| crystal | space group | system | theory | remark | ΔE_sub [eV] |
|---|---|---|---|---|---|
| Zr₅In intermetallic | P6̄2m | Mo_Zr defect (next to 2 In and 10 Zr), on 1 of 30 sublattice sites | r²SCAN | - | 0.95 |
| FePd₃ intermetallic | P6₃/mmc | Co_Fe defect, on 1 of 6 sublattice sites | GGA-PBEsol | - | 0.60 |
| Ir₇Rh intermetallic | Fm3̄m | Pt_Ir defect (next to 10 Ir and 2 Rh), on 1 of 28 sublattice sites | HSE06 | - | 0.10 |
| titanium ruthenium nickel silicide (Ti₄RuNi₃Si₄) | Pm | Bi_Si defect (site 4 of 4), on 1 of 8 sublattice sites | HSE06 | - | 2.31 |
| Co₅Pd₃ intermetallic | I4/mmm | Ni_Co defect (next to 8 Co and 4 Pd), on 1 of 20 sublattice sites | r²SCAN | doubtful: it includes the strain energy of another functional's geometry | -0.03 |
| Mn₇Co intermetallic | Fm3̄m | Ni_Co defect, on 1 of 4 sublattice sites | PET-OMat-S (machine-learned potential) | - | 0.12 |
| zincblende zinc(II) sulfide | - | Mn_Zn defect, on 1 of 16 sublattice sites | r²SCAN | - | -0.20 |
| CsCl-type TiRu | - | Mn_Ru defect, on 1 of 16 sublattice sites | AM05 | doubtful: it includes the strain energy of another functional's geometry | 0.74 |